Computed values

According to DFT-r2SCAN, the (001) surface of Au5Cu4Ga2 (C2/m) (9.6 Å film) has an average nearest-neighbor distance ⟨d$_{NN}$⟩ of 2.583 Å, a film thickness t from the outermost nuclear positions of 8.024 Å and a minimum distance between any two atoms of 2.547 Å.

According to DFT (LDA), chlorine-site bromine (3-fold site) in Cl8 Mn3 Na2 (R$\bar{3}$m) (substituted fraction x = 1/16) has a total spin moment per cell of 30 μB and a highest spin moment of any atom of 4.306 μB.

At the DFT-r2SCAN level, a neutral Cl vacancy in a sheet of CoAlCl6 (32-atom cell) (remark: doubtful: the run may have ended in a false, metastable or unconverged electronic or spin state) shows a total spin moment per cell of 13 μB and a highest spin moment of any atom of 2.882 μB.

At the DFT (LDA) level, a neutral Ni-on-Ti antisite in TiCo2NiSi2 (Pmn21) (24-atom cell, from the pure elements) (remark: doubtful: it includes the strain energy of another functional's geometry) shows an E$_{f}$ of 1.29 eV.

At the DFT-r2SCAN level, Ag1 Cu1 P2 Se2 (Pmc2$_{1}$) shows an E$_{f}$ of -0.11 eV per atom.

According to DFT-PBEsol, copper-site beryllium (site 1 of 2) in Cu3 Nb2 O8 (P$\bar{1}$) (substituted fraction x = 1/6) (remark: not the ground state) has a ΔE$_{sub}$ of -3.36 eV.

According to r2SCAN+SOC, Nb2 Ta1 (010) (Cmmm) (film thickness 6.9 Å) has a DOS within ~0.2 eV of E$_{F}$ of 1.326 states/eV per atom.

At the DFT-PBEsol level, barium-site rubidium (12-fold site) in Ba3 O9 Sr1 Ta2 (P$\bar{3}$m1) (dopant: Rb, 16.7%) (remark: doubtful: the moment doesn't fit the electron count, so bands are partly filled on this k-mesh) shows a total spin moment per cell of 0.509 μB and a highest spin moment of any atom of 0.065 μB.